Computed values

r2SCAN+rVV10 predicts that the reaction O-H* + HfCp(NMe2)3 → O-Hf(C5H5)(NMe2)2* + HNMe2 (HfCp(NMe2)3 = (cyclopentadienyl)tris(dimethylamido)hafnium) at a full inhibitor layer of (dimethylamino)trimethylsilane (bound by SiMe3(NMe2) + H* → SiC3H9* + C2H7N; 2.8 per nm²), less one molecule per cell, on amorphous SiO<sub>2</sub> surface with an OH density of 4.1 nm⁻² (1.45 nm² of surface per supercell) (remark: one patch of a glass that a learned potential made; the slab has a lower form) has a reacting H-N distance at the transition state of 1.22 Å, a reacting Hf-O distance at the transition state of 3.86 Å, a reacting O-H distance at the transition state of 1.29 Å and a reacting Hf-N distance at the transition state of 2.20 Å.

r2SCAN+rVV10 gives the reaction O-H* + HfCp(NMe2)3 → O-Hf(C5H5)(NMe2)2* + HNMe2 (HfCp(NMe2)3 = (cyclopentadienyl)tris(dimethylamido)hafnium) at a full inhibitor layer of iodoethane (bound by EtI → C2H5* + I*; 1.7 per nm²), less one molecule per cell, on amorphous HfO<sub>2</sub> surface with an OH density of 6.7 nm⁻² (1.19 nm² of surface per supercell) (remark: one patch of a glass that a learned potential made) a reacting H-N distance at the transition state of 1.33 Å, a reacting Hf-O distance at the transition state of 3.74 Å, a reacting O-H distance at the transition state of 1.22 Å and a reacting Hf-N distance at the transition state of 2.19 Å.

r2SCAN+rVV10 gives the reaction O-H* + Ti(NMe2)4 → O-Ti(NMe2)3* + HNMe2 (Ti(NMe2)4 = tetrakis(dimethylamido)titanium) at a full inhibitor layer of butanethiol (bound by BuSH + OH* → C4H9S* + H2O; 2.7 per nm²), less one molecule per cell, on amorphous TiO2 with 4.1 OH per nm² (1.46 nm² cell) (remark: one patch of a glass that a learned potential made) a reacting H-N distance at the transition state of 1.49 Å, a reacting Ti-O distance at the transition state of 3.31 Å, a reacting O-H distance at the transition state of 1.07 Å and a reacting Ti-N distance at the transition state of 2.00 Å.